Calculated properties

According to r2SCAN, double perovskite cesium sodium scandium chloride has a volume per atom of 29.0 Å³ per atom. At the PET-OMat-S (machine-learned potential) level, In<sub>2</sub>Ti<sub>5</sub> (space group C2/m) shows a ΔH<sub>f</sub> of -0.13 eV/atom. At the PBEsol level, Co<sub>2</sub>Rh<sub>3</sub>V<sub>3</sub> (space group Immm) shows a ΔH<sub>f</sub> of -0.28 eV/atom. At the v2-sregTM level, Ir<sub>2</sub>MnV (space group P4/mmm) (remark: doubtful) shows an electronic density of states near the Fermi level (within about 0.2 eV) of 0.752 states/eV per atom, an average Fermi velocity of 4.314 10⁵ m/s, a spin polarization P close to the Fermi level of -43.40 % and a largest on-site spin moment of 2.321 μB. At the PBEsol level, Zn<sub>2</sub>Cd<sub>4</sub>MgTe<sub>7</sub> (space group Imm2) (+2% strain along [100], no Poisson relaxation) shows a reciprocal of the direction-averaged inverse hole effective mass of 0.190 m₀, a strain-induced change in total energy of 2.352 meV per atom and a longitudinal stress in uniaxial tension (+) or compression (−) of 1.298 GPa. According to PBEsol, 36H-silicon carbide (ε_[0001] = +4.5%, uniaxial) has a calculated band gap of 1.56 eV. When unstrained SiC (6H, P63mc) is measured, the band gap is 2.9 eV (298 K). According to optPBE-vdW, NiPd<sub>3</sub>Mn<sub>2</sub> (space group C2/m) has a volume per atom of 14.5 Å³ per atom. According to LDA+SOC, InCo (space group Pm-3m) has a total magnetic moment per atom of 0.10 μB/atom. At the BEEF-vdW level, Ga<sub>2</sub>PdCo<sub>2</sub>IrMn<sub>2</sub> (space group Pmmm) shows an electronic density of states near the Fermi level (within about 0.4 eV) of 0.485 states/eV per atom, a spin polarization P close to the Fermi level of 29.44 % and a largest on-site spin moment of 3.371 μB. At the PBEsol level, ordered In<sub>0.6</sub>Al<sub>0.4</sub>P<sub>0.4</sub>As<sub>0.6</sub> (space group Imm2) shows a calculated smallest direct gap of 0.664 eV. According to r2SCAN, Cu<sub>7</sub>Ni<sub>5</sub> (space group Cmmm) (remark: doubtful) has a volume per atom of 11.0 Å³ per atom. According to LAK, AlB2-type chromium diboride (+1% strain along [0001], no Poisson relaxation) has a total magnetic moment per atom of 0.00 μB/atom. According to PBEsol, Al<sub>2</sub>NiFe<sub>2</sub>B<sub>2</sub> (space group Cmmm) has a ΔH<sub>f</sub> of -0.52 eV/atom. At the r2SCAN level, ZrAl3-type Pd<sub>3</sub>Mn (-4.5% biaxial strain parallel to (001), zero out-of-plane strain) shows a total magnetic moment per atom of 1.20 μB/atom. At the PBEsol level, Al<sub>2</sub>Ir<sub>3</sub>Mn (space group P-3m1) (pressurized to 15 GPa) shows a dilatation ΔV/V of -5.148 %. At the PBEsol level, Y6CuAuAl4 (space group I4/mmm) (on the lattice of Sc6CuAuAl4) shows a bulk modulus of 140 GPa.